Calculated properties

r²SCAN+rVV10 run on bare monoclinic HfO2(-111), reaction ZrCp(NMe2)3 → Zr(C5H5)(NMe2)2* + NMe2* (dissociative adsorption), 1.31 nm² cell finished: TS distance between the Zr and O atoms that become bonded = 2.01 angstrom, TS distance between the N and Hf atoms that become bonded = 2.27 angstrom, R(Zr-N) in the transition-state geometry, bond broken = 3.31 angstrom, lower-bound estimate of the transition structure's imaginary frequency = 27 cm^-1